Calculated properties

| crystal | symmetry | system | functional | remark | result |
|---|---|---|---|---|---|
| MoCo3Ni4 | I4/mmm | - | HSE06 | - | near-Fermi-level density of states (DOS, window half-width ≈ 0.2 eV) 0.314 states/eV per atom; degree of spin polarisation around E$_{F}$ -38.46 %; maximum spin magnetic moment on a single atom 2.202 μ_B |
| (100)-oriented SrLa$_{4}$Te$_{5}$ surface | I4/mmm | 6.8 Å thick film | PBEsol | - | near-Fermi-level density of states (DOS, window half-width ≈ 0.2 eV) 0.539 states/eV per atom |
| (100)-oriented MoNi$_{2}$Si$_{2}$ surface | P4/mbm | 6.7 Å thick film | HISS | - | near-Fermi-level density of states (DOS, window half-width ≈ 0.2 eV) 0.324 states/eV per atom |
| (10$\bar{1}$1)-oriented W$_{6}$Ag surface | R$\bar{3}$ | 7.8 Å thick film | HSE06 | - | near-Fermi-level density of states (DOS, window half-width ≈ 0.2 eV) 0.662 states/eV per atom |
| (001)-oriented Nb$_{6}$WMo$_{5}$ surface | Immm | 20.3 Å thick film | r2SCAN | - | near-Fermi-level density of states (DOS, window half-width ≈ 0.2 eV) 0.725 states/eV per atom |
| (10$\bar{1}$1)-oriented Fe$_{2}$Co$_{3}$ surface | R$\bar{3}$m | 6.4 Å thick film | BEEF-vdW | not the ground state | near-Fermi-level density of states (DOS, window half-width ≈ 0.2 eV) 1.005 states/eV per atom; degree of spin polarisation around E$_{F}$ -71.47 %; maximum spin magnetic moment on a single atom 2.776 μ_B |
| Y$_{6}$MnSn$_{2}$ | - | slab model of the (10$\bar{1}$0) surface, ca. 14 Å thick, in the ordered crystal's own setting, outermost Sn sites occupied by Pb | r2SCAN | - | near-Fermi-level density of states (DOS, window half-width ≈ 0.2 eV) 0.679 states/eV per atom; degree of spin polarisation around E$_{F}$ 33.50 %; maximum spin magnetic moment on a single atom 3.501 μ_B |
| PtFeO2 | - | (11-20) film, about 8 Å thick (on the ordered crystal's own axes), with Cr for the outermost Fe | PBEsol | - | near-Fermi-level density of states (DOS, window half-width ≈ 0.2 eV) 0.780 states/eV per atom; degree of spin polarisation around E$_{F}$ -37.32 %; maximum spin magnetic moment on a single atom 2.229 μ_B |
| SrNbIr | P4/nmm | - | HSE06 | - | near-Fermi-level density of states (DOS, window half-width ≈ 0.2 eV) 0.598 states/eV per atom |
| (110)-oriented V$_{2}$RhPd$_{2}$ surface | I4/mmm | 7.6 Å thick film | PBEsol | - | near-Fermi-level density of states (DOS, window half-width ≈ 0.2 eV) 1.220 states/eV per atom |
| MgAg3Ga3 | R-3 | (0001) surface, 10.4 Å film | r²SCAN+D3(BJ) | doubtful | near-Fermi-level density of states (DOS, window half-width ≈ 0.2 eV) 0.311 states/eV per atom |
| (110)-oriented VIr$_{3}$In$_{2}$ surface | P4/mmm | 6.2 Å thick film | PBEsol | - | near-Fermi-level density of states (DOS, window half-width ≈ 0.2 eV) 0.989 states/eV per atom |
| Ti2Ni3Cu | P-3m1 | (11-20) surface, 4.1 Å film | HSE06 | - | near-Fermi-level density of states (DOS, window half-width ≈ 0.2 eV) 0.529 states/eV per atom |
| epsilon-tantalum(III) nitride | P$\bar{6}$2m | - | r²SCAN+rVV10 | - | near-Fermi-level density of states (DOS, window half-width ≈ 0.2 eV) 0.086 states/eV per atom |
| NbTe$_{2}$ (niobium(IV) telluride) | P$\bar{6}$m2 | atomically thin sheet, 1-layer | HSE06+D3(BJ) | - | near-Fermi-level density of states (DOS, window half-width ≈ 0.2 eV) 0.801 states/eV per atom |
| (100)-oriented WRuNi$_{2}$ surface | I$\bar{4}$m2 | 3.7 Å thick film | r²SCAN+rVV10 | - | near-Fermi-level density of states (DOS, window half-width ≈ 0.2 eV) 1.228 states/eV per atom |
| ScHfAg | Pnma | (100) surface, 9.5 Å film | PBEsol | - | near-Fermi-level density of states (DOS, window half-width ≈ 0.2 eV) 1.152 states/eV per atom |
| epsilon-Ag$_{3}$Sn | - | - | PBEsol | - | near-Fermi-level density of states (DOS, window half-width ≈ 0.2 eV) 0.257 states/eV per atom |
| (110)-oriented CaZrIr$_{2}$ surface | P4/mmm | 11.4 Å thick film | LDA | - | near-Fermi-level density of states (DOS, window half-width ≈ 0.2 eV) 0.841 states/eV per atom |
| FeCo$_{4}$Ga$_{5}$ | P4/mmm | - | N12 | - | near-Fermi-level density of states (DOS, window half-width ≈ 0.2 eV) 0.561 states/eV per atom; maximum spin magnetic moment on a single atom 0.020 μ_B |
| Ir5Rh4 | I4/mmm | (100) surface, 12.1 Å film | HISS | - | near-Fermi-level density of states (DOS, window half-width ≈ 0.2 eV) 0.688 states/eV per atom |
| Hf$_{5}$Fe$_{4}$Cu | P4/mmm | - | r2SCAN | - | near-Fermi-level density of states (DOS, window half-width ≈ 0.2 eV) 0.347 states/eV per atom |
| Ni$_{6}$Zn$_{2}$Ge | P$\bar{6}$2m | - | vdW-DF2 | - | near-Fermi-level density of states (DOS, window half-width ≈ 0.2 eV) 0.705 states/eV per atom |
| (10$\bar{1}$1)-oriented Co$_{2}$CuSn$_{4}$ surface | R$\bar{3}$m | 10.5 Å thick film | r²SCAN+rVV10 | - | near-Fermi-level density of states (DOS, window half-width ≈ 0.2 eV) 0.786 states/eV per atom |
| (010)-oriented Ga$_{2}$PSb surface | C2/m | 5.5 Å thick film | r2SCAN | doubtful | near-Fermi-level density of states (DOS, window half-width ≈ 0.2 eV) 0.527 states/eV per atom |
| (110)-oriented MgRuNiGa surface | F$\bar{4}$3m | 8.4 Å thick film | optB86b-vdW | doubtful | near-Fermi-level density of states (DOS, window half-width ≈ 0.2 eV) 0.771 states/eV per atom |
| (001)-oriented ZrTi$_{2}$V$_{2}$N$_{5}$ surface | I4/mmm | 10.6 Å thick film | HSE06 | - | near-Fermi-level density of states (DOS, window half-width ≈ 0.2 eV) 0.539 states/eV per atom |
| Ru2Ni2Cu | I4/mmm | (110) surface, 7.4 Å film | HSE06 | - | near-Fermi-level density of states (DOS, window half-width ≈ 0.2 eV) 0.674 states/eV per atom |
| MnB$_{4}$ (manganese tetraboride) | Pnnm | (010)-oriented surface, 10.7 Å thick film | HSE06 | doubtful | near-Fermi-level density of states (DOS, window half-width ≈ 0.2 eV) 0.103 states/eV per atom; degree of spin polarisation around E$_{F}$ -12.56 % |
| Ru$_{3}$Pt$_{2}$Ag | Cm | - | LDA | - | near-Fermi-level density of states (DOS, window half-width ≈ 0.2 eV) 1.125 states/eV per atom |
| WRh3 | I4/mmm | - | PBEsol | - | near-Fermi-level density of states (DOS, window half-width ≈ 0.2 eV) 0.720 states/eV per atom; polycrystalline shear modulus in the Voigt-Reuss-Hill approximation 170.8 GPa; Young's modulus (Voigt–Reuss–Hill average) 434.4 GPa; elastic stiffness c11 482.8 GPa; elastic stiffness c12 236.7 GPa; elastic stiffness c13 233.3 GPa |
| AgIn$_{4}$ | I4/m | - | OFR2 | - | near-Fermi-level density of states (DOS, window half-width ≈ 0.2 eV) 0.450 states/eV per atom |